Q: What does HSE06 on r²SCAN+rVV10 geometries give for an m-HfO2 (010) slab in vacuum (P21/c, 6 cation layers) (double-sided H2O adsorption, 4 per side per 26 Å² cell) (remark: not checked against measurements; some molecules are loosely bound and turn easily; sensitive to the arrangement of H)?
A: The abs. face-to-face vacuum-level offset is 0.00 eV and the shift in bulk-based ionization potential from the bare-slab value (averaged over both surfaces) is -2.65 eV.

Q: What does PBEsol on r²SCAN+rVV10 geometries give for an m-ZrO2 (100) slab in vacuum (P21/c, 6 cation layers) (double-sided H2O adsorption, 3 per side per 28 Å² cell) (remark: not checked against measurements; some molecules are loosely bound and turn easily; sensitive to the arrangement of H)?
A: The abs. face-to-face vacuum-level offset is 0.02 eV.

Task: estimate the LDA on r²SCAN+rVV10 geometries result for a free-standing (100) slab of antipolar orthorhombic (Pbca) Hf0.5Zr0.5O2 with 6 cation layers (cations ordered in alternating Hf and Zr planes, 4 H2O added to each face of the 27 Å² surface cell, Miller indices for a 10.0 × 5.2 × 5.1 Å cell) (remark: not checked against measurements; some molecules are loosely bound and turn easily; sensitive to the arrangement of H).
Answer: abs. face-to-face vacuum-level offset 0.01 eV

Task: estimate the r²SCAN on r²SCAN+rVV10 geometries result for an isolated slab of 6 cation layers cleaved from bulk rutile TiO2 (P42/mnm) along the (101) plane ((2×1) surface cell of 50 Å², 5 H2O adsorbed per side) (remark: not checked against measurements; some molecules are loosely bound and turn easily; sensitive to the arrangement of H).
Answer: abs. face-to-face vacuum-level offset 0.28 eV

Task: estimate the r²SCAN+rVV10 result for a free-standing (11-20) film of 10 cation layers cut from wurtzite (P63mc) ZnO (with 1 × (O replaced by NH) on each face per 29 Å² cell) (remark: not checked against measurements; sensitive to the arrangement of H).
Answer: abs. face-to-face vacuum-level offset 0.01 eV and shift in bulk-based ionization potential from the bare-slab value (averaged over both surfaces) -0.84 eV

Q: What does r²SCAN+rVV10 give for a free-standing (001) film of 6 cation layers cut from θ (C2/m) Al2O3 (indexed on a 11.8 × 2.9 × 5.6 Å cell, 2×1 cell, with 1 H2O taken up on each face per 34 Å² cell) (remark: not checked against measurements; sensitive to the arrangement of H)?
A: The abs. face-to-face vacuum-level offset is 0.00 eV and the shift in bulk-based ionization potential from the bare-slab value (averaged over both surfaces) is -1.15 eV.